According to r²SCAN, orthorhombic TbY3V4O16 (terbium yttrium vanadium oxide) [#21] has a nearest neighbours (V–O) of 1.71 Å, a nearest neighbours (Y–O) of 2.30 Å and a nearest neighbours (Tb–O) of 2.31 Å.